DFT results

A Ga atom (bonded to 4 O; 1.95 Å from the defect) at an O vacancy with one H 4.4 Å away (charge +1; as H on metal; the missing O was bonded to 2 Ga and 1 Zn; the metals nearest to the vacant site are Ga at 1.8 Å, Ga at 2.0 Å, Zn at 2.7 Å, Zn at 2.9 Å and Zn at 3.2 Å) in amorphous InGaZnO₄ quenched at 3 K/ps was studied in r²SCAN (remark: not checked against measurements; a learned potential made the glass; without the cell's charged background, about 0.2 eV higher per unit of positive charge; with the core hole its sign may differ), where its Ga 1s XPS binding energy shift (initial-state approximation) referenced to the mean of all Ga sites in the defect-free film equals 0.28 eV and its Ga 1s BE shift (initial state only, same atom, defective minus pristine) equals 0.11 eV.
Within r²SCAN, a Ga atom (neighbours O at 1.82, 1.89 and 1.90 Å; H at 1.56 Å; nearest metal Zn at 2.83 Å; 1.56 Å from the defect) at interstitial H (charge -1; as H on metal; nearest metals Ga at 1.6 Å, Ga at 2.4 Å, Zn at 3.0 Å, Zn at 3.2 Å and Zn at 3.3 Å) in amorphous gallium zinc oxide with an atomic Ga:Zn ratio of 1:2 (remark: not checked against measurements; a learned potential made the glass; usually not the lowest form at this charge; includes a lasting rearrangement of the glass; without the cell's charged background, about 0.2 eV higher per unit of positive charge; with the core hole its sign may differ) is found to have a Ga 1s XPS binding energy shift (initial-state approximation) referenced to the mean of all Ga sites in the defect-free film of -0.09 eV and a Ga 1s BE shift (initial state only, same atom, defective minus pristine) of -0.15 eV.
Within r²SCAN, a Ga atom (bonded to 4 O; 3.57 Å from the defect) at an O vacancy (charge +2; the missing O was bonded to 1 In and 2 Ga; nearest metals Ga at 2.1 Å, Ga at 2.3 Å, In at 3.2 Å, In at 3.4 Å and Ga at 3.5 Å) in amorphous In-Ga-Zn oxide (In:Ga:Zn = 1:2:1) (remark: not checked against measurements; a learned potential made the glass; the structure isn't a minimum in HSE06; includes a lasting rearrangement of the glass; without the cell's charged background, about 0.2 eV higher per unit of positive charge; with the core hole its sign may differ) is found to have a Ga 1s XPS binding energy shift (initial-state approximation) referenced to the mean of all Ga sites in the defect-free film of -0.03 eV and a Ga 1s BE shift (initial state only, same atom, defective minus pristine) of -0.28 eV.
A Ga atom (bonded to 4 O; 3.19 Å from the defect) at an O vacancy (charge +2; the missing O was bonded to 3 Ga; nearest metals Ga at 1.8 Å, Ga at 1.9 Å, Ga at 2.6 Å, Ga at 3.2 Å and Ga at 3.3 Å) in amorphous gallium zinc oxide with an atomic Ga:Zn ratio of 5:1 was studied in r²SCAN (remark: not checked against measurements; a learned potential made the glass; includes a lasting rearrangement of the glass; without the cell's charged background, about 0.2 eV higher per unit of positive charge; with the core hole its sign may differ), where its Ga 1s XPS binding energy shift (initial-state approximation) referenced to the mean of all Ga sites in the defect-free film equals 0.00 eV and its Ga 1s BE shift (initial state only, same atom, defective minus pristine) equals -0.05 eV.
Within r²SCAN, a Ga atom (with a share of the trapped electrons; neighbours O at 1.92, 2.01 and 2.02 Å; nearest metal Zn at 2.70 Å; 1.53 Å from the defect) at an O vacancy holding one H (charge -1; as H on metal; the missing O was bonded to 1 Ga and 2 Zn; nearest metals Ga at 1.5 Å, Zn at 1.5 Å, Zn at 1.9 Å, Zn at 3.1 Å and Zn at 3.2 Å) in amorphous gallium zinc oxide with an atomic Ga:Zn ratio of 1:5 (remark: not checked against measurements; a learned potential made the glass; it may ionize in a larger cell; metals trap two of the electrons, and in HSE06 such forms are almost never as stable as charge +1; without the cell's charged background, about 0.2 eV higher per unit of positive charge; with the core hole its sign may differ) is found to have a Ga 1s XPS binding energy shift (initial-state approximation) referenced to the mean of all Ga sites in the defect-free film of -0.17 eV and a Ga 1s BE shift (initial state only, same atom, defective minus pristine) of -0.02 eV.
A Ga atom (bonded to 4 O; 3.36 Å from the defect) at interstitial H (charge -1; as H on metal; nearest metals Ga at 1.7 Å, Zn at 1.7 Å, Ga at 2.4 Å, In at 2.9 Å and In at 2.9 Å) in amorphous InGaZnO_x (In/Ga/Zn molar ratio 3/2/1) was studied in r²SCAN (remark: not checked against measurements; a learned potential made the glass; usually not the lowest form at this charge; without the cell's charged background, about 0.2 eV higher per unit of positive charge; with the core hole its sign may differ), where its Ga 1s XPS binding energy shift (initial-state approximation) referenced to the mean of all Ga sites in the defect-free film equals -0.10 eV and its Ga 1s BE shift (initial state only, same atom, defective minus pristine) equals -0.17 eV.
A Ga atom (bonded to 4 O; 1.55 Å from the defect) at an O vacancy (charge 0; the missing O was bonded to 2 In and 1 Ga; nearest metals Ga at 1.5 Å, In at 1.7 Å, In at 2.2 Å, Ga at 3.3 Å and Ga at 3.5 Å) in amorphous InGaZnO_x (In/Ga/Zn molar ratio 1/1/2) was studied in r²SCAN (remark: not checked against measurements; a learned potential made the glass; with the core hole its sign may differ), where its Ga 1s XPS binding energy shift (initial-state approximation) referenced to the mean of all Ga sites in the defect-free film equals 0.10 eV and its Ga 1s BE shift (initial state only, same atom, defective minus pristine) equals 0.07 eV.
Within r²SCAN, a Ga atom (bonded to 5 O; to 4 O without the defect; 2.58 Å from the defect) at interstitial H (charge -1; as a hydroxyl; nearest metals Ga at 2.5 Å, Ga at 2.5 Å, Ga at 2.6 Å, Ga at 2.6 Å and Ga at 2.9 Å) in amorphous indium gallium oxide with an atomic In:Ga ratio of 1:5 (remark: not checked against measurements; a learned potential made the glass; metals trap two of the electrons, and in HSE06 such forms are almost never as stable as charge +1; includes a lasting rearrangement of the glass; without the cell's charged background, about 0.2 eV higher per unit of positive charge; with the core hole its sign may differ) is found to have a Ga 1s XPS binding energy shift (initial-state approximation) referenced to the mean of all Ga sites in the defect-free film of 0.40 eV and a Ga 1s BE shift (initial state only, same atom, defective minus pristine) of 0.04 eV.
Within r²SCAN, a Ga atom (neighbours O at 1.85, 1.86, 1.88, 1.89 and 2.33 Å; nearest metal Ga at 2.89 Å) in amorphous InGaZnO_x (In/Ga/Zn molar ratio 1/3/2) (defect-free, quenched sample 8) (remark: not checked against measurements; a learned potential made the glass) is found to have a Ga 1s XPS binding energy shift (initial-state approximation) referenced to the mean of all Ga sites in the defect-free film of -0.06 eV.
A Ga atom (with a share of the trapped electrons; neighbours O at 1.94, 1.97 and 2.03 Å; nearest metal In at 2.80 Å; 4.64 Å from the defect) at interstitial H (charge -1; as a hydroxyl; nearest metals Zn at 2.4 Å, Zn at 2.5 Å, In at 2.6 Å, Ga at 2.9 Å and Ga at 3.3 Å) in amorphous InGaZnO_x (In/Ga/Zn molar ratio 2/3/1) was studied in r²SCAN (remark: not checked against measurements; a learned potential made the glass; metals trap two of the electrons, and in HSE06 such forms are almost never as stable as charge +1; includes a lasting rearrangement of the glass; without the cell's charged background, about 0.2 eV higher per unit of positive charge; with the core hole its sign may differ), where its Ga 1s XPS binding energy shift (initial-state approximation) referenced to the mean of all Ga sites in the defect-free film equals 0.59 eV and its Ga 1s BE shift (initial state only, same atom, defective minus pristine) equals 0.43 eV.
Within r²SCAN, a Ga atom (bonded to 4 O; 3.37 Å from the defect) at interstitial H (charge -1; as H on metal; nearest metals Zn at 1.7 Å, Zn at 1.7 Å, Zn at 3.2 Å, Ga at 3.3 Å and Ga at 3.3 Å) in amorphous gallium zinc oxide with an atomic Ga:Zn ratio of 1:1 (remark: not checked against measurements; a learned potential made the glass; usually not the lowest form at this charge; without the cell's charged background, about 0.2 eV higher per unit of positive charge; with the core hole its sign may differ) is found to have a Ga 1s XPS binding energy shift (initial-state approximation) referenced to the mean of all Ga sites in the defect-free film of -0.17 eV and a Ga 1s BE shift (initial state only, same atom, defective minus pristine) of -0.17 eV.
Within r²SCAN, a Ga atom (bonded to 6 O; to 5 O without the defect; 2.66 Å from the defect) at interstitial H (charge -1; as a hydroxyl; nearest metals Ga at 2.7 Å, Ga at 2.7 Å, In at 2.8 Å, In at 2.8 Å and Ga at 3.2 Å) in amorphous indium gallium oxide with an atomic In:Ga ratio of 3:1 (remark: not checked against measurements; a learned potential made the glass; metals trap two of the electrons, and in HSE06 such forms are almost never as stable as charge +1; includes a lasting rearrangement of the glass; without the cell's charged background, about 0.2 eV higher per unit of positive charge; with the core hole its sign may differ) is found to have a Ga 1s XPS binding energy shift (initial-state approximation) referenced to the mean of all Ga sites in the defect-free film of -0.28 eV and a Ga 1s BE shift (initial state only, same atom, defective minus pristine) of -0.48 eV.
A Ga atom (bonded to 4 O; 2.49 Å from the defect) at interstitial H (charge +1; as a hydroxyl; nearest metals Ga at 2.3 Å, Ga at 2.5 Å, Ga at 2.5 Å, Ga at 2.7 Å and Zn at 2.8 Å) in amorphous Ga-Zn oxide (Ga:Zn = 2:1) was studied in r²SCAN (remark: not checked against measurements; a learned potential made the glass; includes a lasting rearrangement of the glass; without the cell's charged background, about 0.2 eV higher per unit of positive charge; with the core hole its sign may differ), where its Ga 1s XPS binding energy shift (initial-state approximation) referenced to the mean of all Ga sites in the defect-free film equals 0.03 eV and its Ga 1s BE shift (initial state only, same atom, defective minus pristine) equals 0.24 eV.
Within r²SCAN, a Ga atom (bonded to 5 O; 3.02 Å from the defect) at an O vacancy holding two H (charge 0; as two H on metals; the missing O was bonded to 1 In and 2 Ga; nearest metals Ga at 1.9 Å, Ga at 2.0 Å, In at 2.5 Å, In at 3.1 Å and In at 3.3 Å) in amorphous In-Ga oxide (In:Ga = 2:1) (remark: not checked against measurements; a learned potential made the glass; with the core hole its sign may differ) is found to have a Ga 1s XPS binding energy shift (initial-state approximation) referenced to the mean of all Ga sites in the defect-free film of 0.09 eV and a Ga 1s BE shift (initial state only, same atom, defective minus pristine) of 0.06 eV.
A Ga atom (bonded to 4 O; to 5 O without the defect; 2.95 Å from the defect) at interstitial H (charge +1; as a hydroxyl; nearest metals Ga at 2.4 Å, Ga at 2.5 Å, Ga at 2.5 Å, Ga at 2.6 Å and Ga at 3.0 Å) in am-Ga₂O₃ was studied in r²SCAN (remark: not checked against measurements; a learned potential made the glass; without the cell's charged background, about 0.2 eV higher per unit of positive charge; with the core hole its sign may differ), where its Ga 1s XPS binding energy shift (initial-state approximation) referenced to the mean of all Ga sites in the defect-free film equals 0.12 eV and its Ga 1s BE shift (initial state only, same atom, defective minus pristine) equals 0.23 eV.
Within r²SCAN, a Ga atom (bonded to 5 O; 2.72 Å from the defect) at an O vacancy holding two H (charge +2; as one H on metal and a hydroxyl; the missing O was bonded to 2 In and 1 Ga; nearest metals Ga at 1.8 Å, In at 2.3 Å, In at 2.9 Å, In at 3.7 Å and Ga at 3.7 Å) in amorphous indium gallium oxide with an atomic In:Ga ratio of 1:1 (remark: not checked against measurements; a learned potential made the glass; without the cell's charged background, about 0.2 eV higher per unit of positive charge; with the core hole its sign may differ) is found to have a Ga 1s XPS binding energy shift (initial-state approximation) referenced to the mean of all Ga sites in the defect-free film of -0.14 eV and a Ga 1s BE shift (initial state only, same atom, defective minus pristine) of 0.28 eV.
Within r²SCAN, a Ga atom (bonded to 4 O; 3.54 Å from the defect) at an O vacancy (charge +2; the missing O was bonded to 1 In and 2 Ga; nearest metals Ga at 2.0 Å, Ga at 2.1 Å, In at 2.2 Å, Ga at 3.3 Å and Ga at 3.5 Å) in amorphous indium gallium oxide with an atomic In:Ga ratio of 1:2 (remark: not checked against measurements; a learned potential made the glass; without the cell's charged background, about 0.2 eV higher per unit of positive charge; with the core hole its sign may differ) is found to have a Ga 1s XPS binding energy shift (initial-state approximation) referenced to the mean of all Ga sites in the defect-free film of 0.45 eV and a Ga 1s BE shift (initial state only, same atom, defective minus pristine) of 0.57 eV.
Within r²SCAN, a Ga atom (bonded to 4 O; 3.96 Å from the defect) at an O vacancy holding one H (charge +1; as H on metal; the missing O was bonded to 4 Zn; nearest metals Zn at 2.0 Å, Zn at 2.0 Å, Zn at 2.9 Å, Zn at 2.9 Å and Zn at 3.3 Å) in amorphous InGaZnO_x (In/Ga/Zn molar ratio 1/3/6) (remark: not checked against measurements; a learned potential made the glass; without the cell's charged background, about 0.2 eV higher per unit of positive charge; with the core hole its sign may differ) is found to have a Ga 1s XPS binding energy shift (initial-state approximation) referenced to the mean of all Ga sites in the defect-free film of -0.27 eV and a Ga 1s BE shift (initial state only, same atom, defective minus pristine) of 0.00 eV.